We ran r²SCAN on CaMg7Si4 in P-43m and found that its net magnetic moment μ is 0.0 μ_B/atom. We ran r2SCAN+U on Cu<sub>2</sub>Ni<sub>2</sub>O<sub>5</sub> in Pna2<sub>1</sub>, #33 and found that its net magnetic moment μ is 0.0 μ_B/atom. When ScMo(BO<sub>3</sub>)<sub>2</sub> in R-3, #148 is calculated with r²SCAN, the net magnetic moment μ is 0.0 μ_B/atom. When Sc<sub>2</sub>Si in R-3, #148 is calculated with r²SCAN (remark: the magnetic order is undecided), the net magnetic moment μ is 0.1 μ_B/atom. When BaLaNbO<sub>5</sub> in P6<sub>3</sub>/mmc, #194 is calculated with r²SCAN, the net magnetic moment μ is 0.0 μ_B/atom. We ran r²SCAN on WMo in Cmmm and found that its net magnetic moment μ is 0.0 μ_B/atom. Measurements on CoPd (Fm-3m) find a saturation moment per atom of 1.16 μB (extrapolated to 0 K and infinite field, magnetic induction). We ran r²SCAN on CoPd in Cmcm, #63 and found that its net magnetic moment μ is 1.2 μ_B/atom. We ran r²SCAN on Ti<sub>3</sub>V<sub>2</sub>Co<sub>2</sub>B<sub>12</sub> in Immm, #71 and found that its net magnetic moment μ is 0.0 μ_B/atom. When YHfPt<sub>6</sub> in R-3m, #166 is calculated with r²SCAN, the net magnetic moment μ is 0.0 μ_B/atom. We ran r²SCAN on Mg<sub>6</sub>CoFe<sub>17</sub>O<sub>31</sub>N in P1, #1 and found that its net magnetic moment μ is 1.0 μ_B/atom. When Fe<sub>8</sub>Ti<sub>3</sub>O<sub>18</sub> in C2/m, #12 is calculated with r2SCAN+U, the net magnetic moment μ is 0.0 μ_B/atom. When Fe5AsN4 in Pmm2 is calculated with r2SCAN+rVV10, the net magnetic moment μ is 0.0 μ_B/atom. When perovskite SrIrO<sub>3</sub> is calculated with r²SCAN, the net magnetic moment μ is 0.2 μ_B/atom. When Cd2Zn3O5 in P21 is calculated with r²SCAN, the net magnetic moment μ is 0.0 μ_B/atom. We ran r²SCAN on GaRuO<sub>3</sub> in C2/m, #12 (remark: the magnetic order is undecided) and found that its net magnetic moment μ is 0.0 μ_B/atom. We ran r²SCAN on LuB<sub>3</sub>O<sub>6</sub> in Pca2<sub>1</sub>, #29 and found that its net magnetic moment μ is 0.0 μ_B/atom.